Calculated properties

amorphous indium-zinc oxide (1:3 In:Zn), Zn atom (bonded to 4 O; 3.34 Å from the defect) at an O vacancy (charge +2; the missing O was bonded to 1 In and 3 Zn; nearest metals Zn at 2.0 Å, Zn at 2.3 Å, In at 2.6 Å, Zn at 2.7 Å and Zn at 3.3 Å); LAK on r²SCAN geometries (remark: such values missed their lab check; a learned potential made the glass; the sign means little, as η is near 1); electric quadrupole interaction constant C_Q(⁶⁷Zn) -24.9 MHz
InGaZnO$_4$ (amorphous), Zn atom (bonded to 4 O; 3.83 Å from the defect) at an O vacancy holding two H (charge +2; as one H on metal and a hydroxyl; the missing O was bonded to 1 In, 1 Ga and 1 Zn; nearest metals Zn at 1.9 Å, Ga at 2.0 Å, In at 2.5 Å, Ga at 2.7 Å and Ga at 3.1 Å); DFT-r2SCAN (remark: such values missed their lab check; a learned potential made the glass); electric quadrupole interaction constant C_Q(⁶⁷Zn) 20.7 MHz; EFG asymmetry parameter η 0.38
amorphous In-Ga-Zn oxide (In:Ga:Zn = 1:3:6), Zn atom (bonded to 5 O; 3.93 Å from the defect) at an O vacancy (charge 0; the missing O was bonded to 2 Ga and 2 Zn; nearest metals Ga at 1.4 Å, Ga at 1.6 Å, Zn at 2.1 Å, Zn at 2.5 Å and Zn at 3.3 Å); HSE06 on r²SCAN geometries (remark: such values missed their lab check; a learned potential made the glass); electric quadrupole interaction constant C_Q(⁶⁷Zn) -21.2 MHz
amorphous In-Ga-Zn oxide (In:Ga:Zn = 1:4:1), Zn atom (bonded to 5 O; 3.83 Å from the defect) at an O vacancy holding two H (charge 0; as two H on metals; the missing O was bonded to 3 Ga; nearest metals Ga at 1.8 Å, Ga at 2.0 Å, Ga at 2.4 Å, Ga at 2.8 Å and Zn at 3.2 Å); HSE06 on r²SCAN geometries (remark: such values missed their lab check; a learned potential made the glass); electric quadrupole interaction constant C_Q(⁶⁷Zn) -8.5 MHz
amorphous In-Ga-Zn oxide (In:Ga:Zn = 1:3:2), Zn atom (bonded to 4 O; 3.87 Å from the defect) at an O vacancy holding one H (charge +1; as H on metal; the missing O was bonded to 2 Ga and 1 Zn; nearest metals Ga at 1.9 Å, Zn at 1.9 Å, Ga at 2.4 Å, Ga at 3.7 Å and Zn at 3.9 Å); DFT-r2SCAN (remark: such values missed their lab check; a learned potential made the glass); electric quadrupole interaction constant C_Q(⁶⁷Zn) 25.0 MHz; EFG asymmetry parameter η 0.61
amorphous In-Ga-Zn-O (In:Ga:Zn = 1:1:4), Zn atom (bonded to 4 O; 3.82 Å from the defect) at an O vacancy (charge 0; the missing O was bonded to 4 Zn; nearest metals Zn at 1.5 Å, Zn at 1.8 Å, Zn at 1.9 Å, Zn at 3.2 Å and Zn at 3.3 Å); LAK on r²SCAN geometries (remark: such values missed their lab check; a learned potential made the glass); electric quadrupole interaction constant C_Q(⁶⁷Zn) 23.0 MHz
amorphous In-Ga-Zn-O (In:Ga:Zn = 3:1:2), Zn atom (bonded to 4 O; 2.48 Å from the defect) at interstitial H (charge -1; as H on metal; nearest metals In at 1.7 Å, Zn at 2.4 Å, Zn at 2.4 Å, Zn at 2.5 Å and In at 2.8 Å); DFT-r2SCAN (remark: such values missed their lab check; a learned potential made the glass; usually not the lowest form at this charge); electric quadrupole interaction constant C_Q(⁶⁷Zn) 21.7 MHz; EFG asymmetry parameter η 0.77
amorphous In-Ga-Zn oxide (In:Ga:Zn = 1:1:2), Zn atom (bonded to 4 O; 3.95 Å from the defect) at an O vacancy holding one H (charge -1; as H on metal; the missing O was bonded to 2 Ga and 1 Zn; nearest metals Ga at 1.6 Å, Zn at 2.0 Å, In at 3.0 Å, Zn at 3.2 Å and Zn at 3.4 Å); DFT-r2SCAN (remark: such values missed their lab check; a learned potential made the glass; it may ionize in a larger cell; metals trap two of the electrons, and in HSE06 such forms are almost never as stable as charge +1; includes a lasting rearrangement of the glass); electric quadrupole interaction constant C_Q(⁶⁷Zn) -15.5 MHz; EFG asymmetry parameter η 0.56